DFT results

- SnAuNi2 (I4/mmm, no. 139), indium dopant on a tin site, substitution level 1/8: PBEsol mean density of states in a window of roughly ±0.4 eV centred on E_F 0.550 states/eV per atom
- Hf3Rh2Co (P4/mmm), Ir substituting for Rh, 25% Ir: r2SCAN mean density of states in a window of roughly ±0.4 eV centred on E_F 0.651 states/eV per atom, spin polarization near the Fermi level 9.43 %, total spin moment per cell 3.33 Bohr magnetons, maximum site-projected spin moment 1.541 Bohr magnetons
- Al5CuHf (P4/mmm, no. 123), manganese dopant on a copper site, substitution level 1/4: r²SCAN+rVV10 mean density of states in a window of roughly ±0.4 eV centred on E_F 0.331 states/eV per atom
- Al2In2NAs3 (Amm2, no. 38), cadmium dopant on an indium site (next to 2 As and 2 N), x_Cd = 25%: r2SCAN mean density of states in a window of roughly ±0.4 eV centred on E_F 0.240 states/eV per atom
- NiPdGe (P4/nmm, no. 129), magnesium dopant on a nickel site, substitution level 1/8: HSE06 mean density of states in a window of roughly ±0.4 eV centred on E_F 0.300 states/eV per atom
- HfZnLaAs3 (P2_1/m, no. 11), neutral vacancy on the lanthanum sublattice, cell size N_atoms = 24: OFR2 mean density of states in a window of roughly ±0.4 eV centred on E_F 0.322 states/eV per atom
- BiSc4Te3 (Pmmm, no. 47): OFR2 mean density of states in a window of roughly ±0.4 eV centred on E_F 0.746 states/eV per atom
- NaCl-type scandium monosulfide, tellurium dopant on a sulfur site, substitution level 1/16: r²SCAN+SOC mean density of states in a window of roughly ±0.4 eV centred on E_F 0.542 states/eV per atom
- CoCu3In6 (P3m1): HSE06 mean density of states in a window of roughly ±0.4 eV centred on E_F 0.229 states/eV per atom
- Hf3TaNb3C7 (Cm): OFR2 mean density of states in a window of roughly ±0.4 eV centred on E_F 0.284 states/eV per atom
- TiScP (P4/nmm, no. 129): SCAN+rVV10 mean density of states in a window of roughly ±0.4 eV centred on E_F 0.743 states/eV per atom
- RuPtAl2 (P4/mmm), Pd substituting for Pt, 1 in 8: HSE06 mean density of states in a window of roughly ±0.4 eV centred on E_F 0.120 states/eV per atom